Relaxed structures from a DFT study of interstitial N in Ga3AlP4 (P-43m)

They can include metastable forms and reference structures, such as a clean host or a free molecule. Learned potentials proposed many of the starting structures, and made any amorphous part.

A periodic cell (Al6Ga18NP24, charge +3), relaxed in HSE06 with forces of up to 0.25 eV/Å left:
49
Lattice="-5.4595 -5.4595 5.4595 -5.4595 5.4595 5.4595 -5.4595 0 -10.9189" pbc="T T T"
P -6.914 1.415 -6.807
Ga -7.895 -2.457 -5.653
Al -5.475 0.113 -5.455
Al -10.976 0.021 -5.358
Ga -8.172 2.799 -5.345
N -10.364 -4.145 -4.16
P -9.561 1.399 -4.083
P -6.763 -1.287 -4.048
Ga -11.004 -2.8 -2.806
Ga -10.851 2.855 -2.78
Ga -8.207 0.03 -2.713
Ga -2.824 0.019 -2.692
Ga -13.629 0.136 -2.644
Ga -5.403 2.69 -2.634
P -9.554 -1.453 -1.466
P -12.127 1.425 -1.387
P -9.562 4.194 -1.361
P -6.762 -4.007 -1.293
P -4.142 -1.351 -1.336
P -6.858 1.387 -1.337
P -14.833 -0.734 -0.724
Ga -8.205 -2.686 0.027
Al -10.816 -0.031 -0.041
Al -5.514 0.003 0.015
Ga -8.226 2.757 -0.002
Al -0.483 0.178 0.177
P -14.366 0.828 0.827
P -9.562 -4.054 1.37
P -12.136 -1.395 1.39
P -6.848 -1.337 1.404
P -9.544 1.366 1.357
P -4.132 1.379 1.39
P -6.894 4.165 1.387
P -1.544 -1.377 1.488
Ga -5.813 2.479 2.512
Ga -10.881 2.735 2.717
Ga -5.522 -2.717 2.773
Ga -8.224 0.001 2.758
Ga -2.868 0.021 2.842
Ga -13.3 -0.182 2.99
P -7.004 -3.985 4.083
P -9.612 -1.304 4.138
P -4.197 -1.375 4.198
P -6.899 1.365 4.203
Ga -8.286 -2.629 5.503
Al -10.915 0.033 5.535
Ga -8.296 2.747 5.514
P -6.917 -1.33 6.906
P -9.6 1.381 6.917

A periodic cell (Al6Ga18NP24, charge -2, net moment 1 μB), relaxed in HSE06 with forces of up to 0.12 eV/Å left:
49
Lattice="-5.4595 -5.4595 5.4595 -5.4595 5.4595 5.4595 -5.4595 0 -10.9189" pbc="T T T"
P -6.821 1.329 -6.891
P -9.487 -1.441 -6.785
Al -5.435 -0.004 -5.514
Ga -8.208 2.619 -5.5
Ga -7.918 -2.906 -5.318
P -9.616 -4.094 -4.12
P -6.851 -1.184 -4.085
P -9.604 1.333 -4.125
P -4.097 1.336 -4.097
Ga -10.898 2.78 -2.793
Ga -10.906 -2.701 -2.718
Ga -2.769 -0.051 -2.725
Ga -8.271 0.02 -2.68
Ga -5.485 2.627 -2.716
P -12.282 1.348 -1.59
P -4.175 -1.427 -1.428
P -9.512 4.149 -1.448
P -9.668 -1.286 -1.283
P -6.857 1.337 -1.313
P -6.861 -4.073 -1.201
Ga -8.264 -2.673 0.033
Al -5.465 -0.049 -0.013
Ga -8.23 2.77 -0.032
Al -11.175 0.161 0.159
P -12.299 -1.585 1.339
P -1.379 -1.352 1.299
N -12.192 1.304 1.297
P -4.11 1.338 1.347
P -6.832 -1.369 1.39
P -9.479 1.352 1.363
P -6.833 4.071 1.372
Ga -13.393 0.155 2.534
Ga -11.151 2.588 2.573
Ga -5.435 -2.714 2.745
Ga -2.76 -0.055 2.715
Ga -5.469 2.703 2.725
Ga -8.182 -0.005 2.753
P -6.839 -4.113 4.05
P -9.595 -1.384 4.079
P -6.821 1.349 4.118
P -4.08 4.074 4.071
Ga -8.211 -2.764 5.424
Al -5.441 -0.066 5.416
Ga -8.23 2.747 5.415
Al -10.941 -0.012 5.486
P -6.836 -1.409 6.771
P -9.579 1.365 6.792
Ga -8.208 -0.022 8.09
Al -10.926 0.002 10.875

A periodic cell (Al6Ga18NP24, charge +1, net moment 2 μB), relaxed in HSE06 with forces of up to 0.26 eV/Å left:
49
Lattice="-5.4595 -5.4595 5.4595 -5.4595 5.4595 5.4595 -5.4595 0 -10.9189" pbc="T T T"
P -6.815 1.362 -6.914
P -9.528 -1.349 -6.826
Ga -8.144 -2.751 -5.538
Al -10.904 -0.013 -5.454
Al -5.443 0.059 -5.544
Ga -8.19 2.667 -5.53
P -9.596 -4.089 -4.231
P -6.803 -1.322 -4.21
P -9.527 1.339 -4.105
P -4.144 1.339 -4.042
Ga -10.882 -2.742 -2.772
Ga -8.15 -0.027 -2.751
Ga -10.91 2.71 -2.772
Ga -13.617 -0.032 -2.726
Ga -2.754 -0.014 -2.7
P -9.407 -1.496 -1.382
P -12.221 1.322 -1.391
P -6.797 1.345 -1.392
P -9.541 4.092 -1.398
P -4.103 -1.392 -1.334
N -6.8 -4.101 -0.455
Al -10.829 -0.071 -0.091
Ga -8.124 2.74 -0.065
Al -5.473 0 0.006
Ga -8.131 -2.77 0.227
P -12.238 -1.432 1.243
P -9.476 1.332 1.259
P -4.095 1.361 1.339
P -6.8 -1.313 1.45
P -6.854 4.063 1.413
Ga -13.831 -0.207 2.414
Ga -10.698 2.905 2.455
Ga -2.726 -0.018 2.679
Ga -5.452 2.698 2.728
Ga -10.931 -2.694 2.753
Ga -5.439 -2.715 2.77
Ga -8.207 0.031 2.782
P -12.322 1.393 3.384
P -6.88 -4.056 4.079
P -9.674 -1.242 4.134
P -6.806 1.358 4.114
P -4.094 4.077 4.075
Ga -8.25 -2.67 5.442
Al -5.514 5.45 5.373
Ga -8.176 2.694 5.471
Al -11.009 0.102 5.646
P -6.811 -1.378 6.809
P -6.812 4.086 6.79
P -9.516 1.382 6.895

A periodic cell (Al6Ga18NP24, charge +1), relaxed in HSE06 with forces of up to 0.18 eV/Å left:
49
Lattice="-5.4595 -5.4595 5.4595 -5.4595 5.4595 5.4595 -5.4595 0 -10.9189" pbc="T T T"
P -6.802 1.361 -6.934
P -9.521 -1.351 -6.837
Al -5.41 0.077 -5.577
Ga -8.19 2.657 -5.556
Ga -8.136 -2.745 -5.548
Al -10.9 -0.015 -5.463
P -6.811 -1.261 -4.267
P -9.553 -4.092 -4.212
P -9.53 1.347 -4.12
P -4.111 1.343 -4.054
Ga -5.362 -2.511 -2.974
Ga -10.88 -2.742 -2.792
Ga -8.154 -0.013 -2.776
Ga -10.899 2.723 -2.779
Ga -13.616 -0.031 -2.726
Ga -2.754 -0.027 -2.687
P -9.4 -1.494 -1.403
P -12.211 1.323 -1.404
P -6.817 1.35 -1.393
P -9.515 4.1 -1.421
P -4.131 -1.386 -1.334
N -6.787 -4.128 -0.445
Al -10.828 -0.077 -0.092
Al -5.479 0.013 0.007
Ga -8.163 2.731 -0.042
Ga -8.095 -2.748 0.221
P -12.221 -1.472 1.206
P -9.539 1.336 1.306
P -4.101 1.365 1.344
P -6.872 4.021 1.441
P -6.802 -1.292 1.46
Ga -13.72 -0.194 2.44
Ga -10.921 -2.702 2.746
Ga -2.723 -0.017 2.668
Ga -5.459 2.682 2.749
Ga -5.441 -2.716 2.765
Ga -8.23 0.035 2.796
P -12.298 1.393 3.432
P -6.868 -4.061 4.085
P -9.679 -1.257 4.148
P -6.821 1.35 4.126
P -4.098 4.08 4.07
Al -5.496 5.451 5.394
Ga -8.243 -2.68 5.452
Ga -8.199 2.695 5.465
Al -11.042 0.058 5.685
P -6.805 -1.368 6.803
P -6.821 4.079 6.785
P -9.53 1.366 6.889

A periodic cell (Al6Ga18NP24, charge +2, net moment 1 μB), relaxed in DD-RSH-CAM with forces of up to 0.27 eV/Å left:
49
Lattice="-5.4595 -5.4595 5.4595 -5.4595 5.4595 5.4595 -5.4595 0 -10.9189" pbc="T T T"
Ga -8.318 -0.002 -8.045
P -6.926 1.428 -6.786
P -9.644 -1.397 -6.696
Ga -7.95 -2.597 -5.588
Al -5.476 0.092 -5.478
Al -10.967 0.007 -5.351
Ga -8.162 2.832 -5.332
N -10.482 -4.112 -4.116
P -6.766 -1.299 -4.08
P -9.552 1.403 -4.106
Ga -11.041 -2.781 -2.785
Ga -10.827 2.842 -2.78
Ga -8.197 0.023 -2.74
Ga -2.816 0.001 -2.7
Ga -5.384 2.667 -2.665
Ga -13.645 0.165 -2.606
P -9.55 -1.445 -1.474
P -12.087 1.435 -1.41
P -9.534 4.211 -1.384
P -6.763 -4.029 -1.311
P -4.147 -1.357 -1.334
P -6.844 1.373 -1.343
P -14.82 -0.68 -0.664
Al -10.813 -0.028 -0.052
Ga -8.2 -2.703 0.003
Al -5.505 0.008 0.019
Ga -8.221 2.768 -0.026
Al -0.498 0.193 0.2
P -14.425 0.905 0.915
P -9.544 -4.092 1.348
P -9.531 1.368 1.345
P -12.082 -1.407 1.392
P -6.85 -1.339 1.388
P -4.108 1.368 1.399
P -6.87 4.158 1.381
P -1.539 -1.388 1.493
Ga -5.782 2.483 2.525
Ga -10.891 2.735 2.706
Ga -5.523 -2.703 2.781
Ga -8.219 0.005 2.755
Ga -13.353 -0.119 2.853
P -7.006 -3.994 4.078
P -9.608 -1.315 4.129
P -6.883 1.364 4.21
Ga -8.272 -2.62 5.508
Al -10.916 0.033 5.511
Ga -8.3 2.743 5.521
P -6.938 -1.299 6.93
P -9.618 1.38 6.916

A periodic cell (Al6Ga18NP24, net moment 1 μB), relaxed in DD-RSH-CAM with forces of up to 0.35 eV/Å left:
49
Lattice="-5.4595 -5.4595 5.4595 -5.4595 5.4595 5.4595 -5.4595 0 -10.9189" pbc="T T T"
Al -5.439 0.008 -10.853
P -6.901 1.294 -6.942
P -9.54 -1.479 -6.752
Al -5.495 -0.028 -5.523
Ga -8.134 2.696 -5.468
Ga -8.141 -2.795 -5.404
Al -10.781 0.02 -5.437
P -6.774 -1.393 -4.09
P -12.171 -1.283 -4.084
P -4.156 1.335 -4.129
P -12.172 3.966 -4.111
P -9.524 -4.127 -4.043
P -9.415 1.326 -4.042
Ga -10.903 -2.753 -2.724
Ga -13.604 0.008 -2.715
Ga -2.796 0.022 -2.728
Ga -10.824 2.653 -2.7
Ga -5.425 2.695 -2.681
Ga -8.055 -0.032 -2.64
P -4.042 -1.476 -1.401
P -9.522 -1.397 -1.358
P -14.961 -1.299 -1.282
P -12.224 1.328 -1.33
P -9.505 4.057 -1.34
P -6.639 1.279 -1.205
Ga -8.196 -2.803 -0.009
Al -10.871 -0.052 0.012
Ga -8.1 2.707 0.013
Al -5.29 -0.262 0.145
P -9.502 1.341 1.317
P -4.147 1.945 1.278
P -6.837 -1.489 1.384
P -12.234 -1.409 1.379
N -4.055 0.321 1.377
P -6.847 4.191 1.375
Ga -2.751 -0.283 2.668
Ga -13.615 -0.055 2.741
Ga -8.123 0.012 2.668
Ga -10.878 2.664 2.697
Ga -5.458 -2.807 2.773
Ga -5.536 2.936 2.853
P -9.518 -1.284 4.037
P -6.84 -4.147 4.14
P -12.252 1.33 4.086
P -6.718 1.312 4.073
Ga -8.029 -2.525 5.352
Ga -8.112 2.65 5.43
Al -10.88 0.013 5.462
P -9.517 1.351 6.832

A periodic cell (Al6Ga18NP24, charge -1), relaxed in DD-RSH-CAM with forces of up to 0.30 eV/Å left:
49
Lattice="-5.4595 -5.4595 5.4595 -5.4595 5.4595 5.4595 -5.4595 0 -10.9189" pbc="T T T"
Al -5.445 0.01 -10.861
Ga -8.173 -0.291 -8.195
P -6.878 1.297 -6.908
P -9.532 -1.498 -6.722
Al -10.826 0.015 -5.477
Al -5.474 -0.02 -5.502
Ga -8.135 2.707 -5.465
Ga -8.141 -2.817 -5.39
P -6.774 -1.4 -4.097
P -12.173 -1.288 -4.085
P -9.449 1.31 -4.094
P -4.138 1.352 -4.111
P -12.144 3.966 -4.091
P -9.529 -4.139 -4.027
Ga -10.907 -2.75 -2.716
Ga -13.605 0.003 -2.719
Ga -8.107 -0.029 -2.704
Ga -2.769 0.022 -2.72
Ga -10.805 2.642 -2.707
Ga -5.447 2.684 -2.66
P -9.523 -1.393 -1.364
P -4.05 -1.426 -1.376
P -14.961 -1.297 -1.283
P -6.715 1.227 -1.284
P -12.219 1.324 -1.334
P -9.504 4.049 -1.327
Ga -8.18 -2.777 0.002
Al -10.866 -0.045 0.017
Ga -8.075 2.69 -0.003
Al -5.262 -0.127 0.174
P -4.309 1.828 1.106
P -9.5 1.353 1.324
P -12.233 -1.399 1.385
P -6.815 -1.442 1.368
P -6.835 4.178 1.376
N -3.984 0.221 1.456
Ga -8.127 0.01 2.679
Ga -10.861 2.693 2.713
Ga -5.455 -2.781 2.764
Ga -13.613 -0.055 2.761
Ga -5.447 2.899 2.785
P -9.518 -1.294 4.043
P -6.837 -4.115 4.147
P -12.243 1.344 4.09
P -6.731 1.353 4.052
Ga -8.092 -2.564 5.429
Ga -8.111 2.687 5.437
Al -10.878 0.005 5.463
P -9.515 1.358 6.828

A periodic cell (Al6Ga18NP24, charge -3), relaxed in DD-RSH-CAM with forces of up to 0.13 eV/Å left:
49
Lattice="-5.4595 -5.4595 5.4595 -5.4595 5.4595 5.4595 -5.4595 0 -10.9189" pbc="T T T"
P -6.838 1.33 -6.871
P -9.489 -1.452 -6.764
Al -10.884 -0.063 -5.488
Al -5.441 -0.017 -5.522
Ga -8.209 2.631 -5.482
Ga -7.947 -2.995 -5.243
P -9.757 -4.085 -4.108
P -6.848 -1.193 -4.099
P -9.594 1.334 -4.108
P -4.093 1.329 -4.124
Ga -10.899 2.786 -2.782
Ga -10.954 -2.671 -2.692
Ga -2.783 -0.063 -2.738
Ga -8.254 0.001 -2.673
Ga -5.466 2.631 -2.738
P -12.278 1.357 -1.577
P -4.19 -1.447 -1.455
P -9.495 4.158 -1.454
P -15.01 -1.36 -1.365
P -9.682 -1.264 -1.26
P -6.817 1.334 -1.33
P -6.858 -4.086 -1.201
Ga -8.252 -2.667 0.018
Al -5.436 -0.058 -0.031
Al -0.068 0.005 -0.037
Ga -8.174 2.779 -0.05
Al -11.177 0.241 0.241
P -12.291 -1.573 1.344
P -1.404 -1.368 1.303
N -12.262 1.307 1.313
P -4.11 1.333 1.347
P -6.792 -1.381 1.378
P -9.362 1.355 1.35
P -6.799 4.081 1.376
Ga -13.429 0.214 2.467
Ga -11.169 2.463 2.457
Ga -5.426 -2.722 2.749
Ga -2.769 -0.06 2.732
Ga -8.118 -0.003 2.74
Ga -5.453 2.707 2.739
P -6.859 -4.116 4.031
P -9.58 -1.365 4.067
P -6.794 1.349 4.141
Ga -8.216 -2.761 5.419
Ga -8.243 2.747 5.402
Al -10.936 -0.003 5.479
P -6.853 -1.389 6.763
P -9.575 1.359 6.791
Ga -8.202 -0.008 8.103

A periodic cell (Al6Ga18NP24, charge +3), relaxed in DD-RSH-CAM with forces of up to 0.35 eV/Å left:
49
Lattice="-5.4595 -5.4595 5.4595 -5.4595 5.4595 5.4595 -5.4595 0 -10.9189" pbc="T T T"
P -6.91 1.411 -6.809
P -9.663 -1.379 -6.709
Ga -7.898 -2.467 -5.646
Al -5.477 0.114 -5.456
Al -10.978 0.018 -5.352
Ga -8.176 2.797 -5.354
N -10.367 -4.155 -4.169
P -9.561 1.393 -4.087
P -6.758 -1.284 -4.049
Ga -10.994 -2.813 -2.817
Ga -10.848 2.854 -2.78
Ga -8.203 0.03 -2.712
Ga -2.826 0.021 -2.691
Ga -13.631 0.128 -2.643
Ga -5.404 2.693 -2.635
P -9.554 -1.457 -1.473
P -12.122 1.416 -1.386
P -9.566 4.202 -1.36
P -6.759 -4.004 -1.29
P -4.146 -1.347 -1.331
P -6.855 1.388 -1.332
P -14.857 -0.744 -0.733
Ga -8.203 -2.682 0.028
Al -10.811 -0.036 -0.047
Al -5.512 0.009 0.019
Ga -8.225 2.764 0
Al -0.493 0.179 0.181
P -14.377 0.816 0.816
P -9.565 -4.054 1.364
P -12.135 -1.391 1.379
P -6.842 -1.332 1.405
P -9.544 1.362 1.351
P -4.13 1.379 1.393
P -6.888 4.174 1.389
P -1.546 -1.376 1.493
Ga -5.796 2.498 2.529
Ga -10.878 2.734 2.716
Ga -5.519 -2.719 2.773
Ga -8.218 0.008 2.761
Ga -2.874 0.017 2.85
Ga -13.304 -0.175 2.982
P -7.006 -3.984 4.085
P -9.616 -1.294 4.139
P -6.889 1.368 4.212
Ga -8.288 -2.625 5.504
Al -10.918 0.037 5.533
Ga -8.297 2.747 5.515
P -6.912 -1.333 6.907
P -9.6 1.375 6.915

A periodic cell (Al6Ga18NP24, charge -2, net moment 1 μB), relaxed in DD-RSH-CAM with forces of up to 0.20 eV/Å left:
49
Lattice="-5.4595 -5.4595 5.4595 -5.4595 5.4595 5.4595 -5.4595 0 -10.9189" pbc="T T T"
P -6.816 1.326 -6.893
P -9.482 -1.446 -6.773
Al -5.43 -0.001 -5.519
Ga -8.209 2.615 -5.503
Ga -7.914 -2.902 -5.318
P -9.616 -4.099 -4.126
P -6.846 -1.174 -4.091
P -9.607 1.329 -4.127
P -4.097 1.335 -4.101
Ga -10.895 2.785 -2.794
Ga -10.9 -2.7 -2.718
Ga -2.773 -0.055 -2.724
Ga -8.273 0.018 -2.676
Ga -5.485 2.625 -2.715
P -12.28 1.348 -1.59
P -9.506 4.161 -1.453
P -4.187 -1.431 -1.432
P -9.677 -1.278 -1.274
P -6.856 1.335 -1.308
P -6.857 -4.076 -1.193
Ga -8.265 -2.668 0.032
Al -5.464 -0.051 -0.013
Ga -8.234 2.773 -0.033
Al -11.182 0.164 0.161
P -12.299 -1.585 1.337
P -1.378 -1.35 1.295
N -12.195 1.304 1.296
P -4.112 1.333 1.346
P -6.827 -1.366 1.39
P -9.487 1.353 1.36
P -6.831 4.071 1.372
Ga -13.389 0.156 2.536
Ga -11.157 2.589 2.573
Ga -5.432 -2.713 2.749
Ga -2.761 -0.058 2.718
Ga -5.468 2.701 2.726
Ga -8.184 -0.003 2.751
P -6.838 -4.117 4.05
P -9.598 -1.38 4.081
P -6.818 1.345 4.123
P -4.082 4.077 4.074
Ga -8.212 -2.766 5.423
Al -5.439 -0.069 5.415
Ga -8.233 2.748 5.411
Al -10.939 -0.014 5.489
P -6.831 -1.41 6.767
P -9.58 1.364 6.791
Ga -8.207 -0.024 8.089
Al -10.926 0.001 10.873

A periodic cell (Al6Ga18NP24, charge +1, net moment 2 μB), relaxed in DD-RSH-CAM with forces of up to 0.23 eV/Å left:
49
Lattice="-5.4595 -5.4595 5.4595 -5.4595 5.4595 5.4595 -5.4595 0 -10.9189" pbc="T T T"
P -6.814 1.363 -6.914
P -9.529 -1.345 -6.822
Ga -8.142 -2.752 -5.537
Al -10.903 -0.012 -5.453
Al -5.447 0.061 -5.547
Ga -8.19 2.669 -5.529
P -9.599 -4.091 -4.235
P -6.8 -1.318 -4.214
P -9.529 1.337 -4.105
P -4.146 1.334 -4.049
Ga -10.88 -2.74 -2.773
Ga -8.15 -0.029 -2.751
Ga -10.909 2.711 -2.77
Ga -13.617 -0.034 -2.726
Ga -2.759 -0.016 -2.697
P -9.407 -1.496 -1.379
P -12.218 1.317 -1.39
P -6.793 1.342 -1.393
P -9.544 4.095 -1.391
P -4.107 -1.392 -1.325
N -6.796 -4.105 -0.451
Al -10.827 -0.072 -0.093
Al -0.057 -0.006 -0.087
Ga -8.125 2.737 -0.067
Al -5.474 0.001 0.005
Ga -8.128 -2.774 0.222
P -12.233 -1.427 1.241
P -9.479 1.327 1.256
P -4.097 1.359 1.334
P -6.797 -1.312 1.445
P -6.856 4.066 1.411
Ga -13.831 -0.205 2.418
Ga -10.7 2.904 2.459
Ga -2.726 -0.019 2.677
Ga -5.451 2.699 2.727
Ga -10.928 -2.693 2.751
Ga -5.439 -2.714 2.773
Ga -8.209 0.03 2.781
P -12.314 1.385 3.393
P -6.882 -4.057 4.08
P -9.681 -1.235 4.137
P -6.802 1.354 4.114
P -4.099 4.081 4.079
Ga -8.253 -2.666 5.441
Ga -8.173 2.693 5.471
Al -11.007 0.1 5.65
P -6.808 -1.375 6.804
P -6.807 4.088 6.787
P -9.519 1.382 6.894

A periodic cell (Al6Ga18NP24, charge +1), relaxed in DD-RSH-CAM with forces of up to 0.14 eV/Å left:
49
Lattice="-5.4595 -5.4595 5.4595 -5.4595 5.4595 5.4595 -5.4595 0 -10.9189" pbc="T T T"
P -6.8 1.36 -6.934
P -9.523 -1.347 -6.831
Al -5.41 0.081 -5.579
Ga -8.191 2.656 -5.555
Ga -8.133 -2.748 -5.549
Al -10.899 -0.014 -5.462
P -6.809 -1.256 -4.274
P -9.559 -4.095 -4.218
P -9.533 1.344 -4.12
P -4.115 1.339 -4.056
Ga -5.36 -2.507 -2.976
Ga -10.878 -2.74 -2.794
Ga -8.153 -0.015 -2.774
Ga -10.898 2.724 -2.777
Ga -13.616 -0.032 -2.724
Ga -2.758 -0.029 -2.684
P -9.396 -1.499 -1.399
P -12.204 1.316 -1.4
P -6.813 1.346 -1.389
P -9.518 4.105 -1.414
P -4.135 -1.386 -1.325
N -6.783 -4.131 -0.452
Al -10.822 -0.082 -0.094
Al -5.48 0.012 0.008
Ga -8.162 2.731 -0.041
Ga -8.085 -2.763 0.217
P -12.215 -1.468 1.203
P -9.542 1.33 1.303
P -4.104 1.363 1.339
P -6.87 4.027 1.438
P -6.8 -1.291 1.456
Ga -13.725 -0.195 2.438
Ga -10.919 -2.7 2.747
Ga -2.724 -0.018 2.667
Ga -5.458 2.683 2.748
Ga -5.44 -2.714 2.767
Ga -8.232 0.032 2.797
P -12.296 1.392 3.433
P -6.869 -4.062 4.088
P -6.817 1.345 4.127
P -4.103 4.085 4.076
P -9.689 -1.247 4.155
Al -5.5 5.453 5.393
Ga -8.246 -2.675 5.451
Ga -8.198 2.692 5.467
Al -11.048 0.067 5.684
P -6.802 -1.364 6.798
P -6.817 4.082 6.782
P -9.534 1.363 6.889

A periodic cell (Al6Ga18NP24, charge +2, atomic moments summing to 0.6 μB), relaxed in r2SCAN with forces of up to 0.11 eV/Å left:
49
Lattice="-5.4595 -5.4595 5.4595 -5.4595 5.4595 5.4595 -5.4595 0 -10.9189" pbc="T T T"
P -6.837 1.367 -6.864
P -9.552 -1.312 -6.758
Ga -8.161 -2.709 -5.483
Al -5.458 0.08 -5.466
Ga -8.269 2.659 -5.545
Al -10.937 0.032 -5.416
P -9.587 -4.041 -4.165
P -6.833 -1.309 -4.135
P -9.577 1.382 -4.064
P -12.279 -1.314 -4.021
P -4.153 1.428 -4
Ga -10.885 -2.729 -2.692
Ga -8.185 0.023 -2.728
Ga -10.929 2.777 -2.731
Ga -13.664 0.012 -2.632
Ga -2.876 0.006 -2.62
P -9.432 -1.447 -1.355
P -12.248 1.384 -1.361
P -6.829 1.412 -1.376
P -9.545 4.195 -1.406
P -4.204 -1.399 -1.288
N -6.806 -4.097 -0.427
Al -10.858 -0.028 -0.088
Ga -8.153 2.847 -0.097
Al -5.567 0.007 0.031
Al -0.05 0.002 0.002
Ga -8.132 -2.769 0.155
P -12.328 -1.417 1.152
P -9.491 1.434 1.187
P -1.403 -1.348 1.375
P -4.209 1.357 1.417
P -6.902 -1.294 1.501
P -6.957 4.075 1.525
Ga -13.765 -0.125 2.438
Ga -10.783 2.854 2.497
Ga -11.061 -2.622 2.694
Ga -2.75 -0.008 2.744
Ga -8.296 0.161 2.743
Ga -5.489 -2.623 2.84
Ga -5.54 2.732 2.814
P -11.851 0.922 3.51
P -10.259 -0.672 3.883
P -6.888 -4.071 4.107
P -4.154 4.098 4.11
P -6.886 1.365 4.17
Ga -8.232 2.739 5.509
Ga -7.978 -2.976 5.811
Al -11.111 0.201 5.953
P -9.526 1.47 7.021

A periodic cell (Al6Ga18NP24, atomic moments summing to 0.5 μB), relaxed in r2SCAN with forces of up to 0.11 eV/Å left:
49
Lattice="-5.4595 -5.4595 5.4595 -5.4595 5.4595 5.4595 -5.4595 0 -10.9189" pbc="T T T"
P -6.833 -1.336 -9.542
P -6.824 1.404 -6.874
P -9.539 -1.311 -6.785
Ga -8.156 -2.709 -5.484
Al -5.442 0.104 -5.502
Ga -8.202 2.707 -5.493
Al -10.921 0.029 -5.413
P -9.604 -4.051 -4.188
P -6.814 -1.262 -4.188
P -12.285 -1.332 -4.067
P -9.543 1.38 -4.062
P -4.167 1.395 -3.983
Ga -5.365 -2.58 -2.923
Ga -10.89 -2.701 -2.736
Ga -13.625 0.014 -2.669
Ga -8.161 0.007 -2.714
Ga -2.796 0.005 -2.658
Ga -10.908 2.765 -2.718
P -9.528 4.16 -1.375
P -9.422 -1.454 -1.335
P -4.153 -1.373 -1.304
P -12.224 1.364 -1.345
P -6.821 1.395 -1.35
N -6.843 -4.056 -0.321
Al -10.836 -0.031 -0.027
Al -5.506 0.026 0.046
Ga -8.15 2.783 -0.019
Ga -8.133 -2.746 0.276
P -12.271 -1.401 1.269
P -9.495 1.403 1.3
P -4.126 1.399 1.385
P -6.838 -1.26 1.513
P -6.87 4.082 1.478
Ga -13.746 -0.08 2.503
Ga -2.739 0.027 2.722
Ga -5.46 -2.671 2.806
Ga -10.958 -2.642 2.792
Ga -8.254 0.083 2.824
Ga -5.484 2.726 2.791
P -12.212 1.321 3.51
P -6.901 -4.027 4.112
P -9.703 -1.198 4.202
P -6.847 1.39 4.173
Al -5.525 -5.421 5.427
Ga -8.269 -2.634 5.486
Ga -8.218 2.742 5.518
Al -11.07 0.164 5.722
P -9.528 1.411 6.954
P -9.575 -1.343 9.575
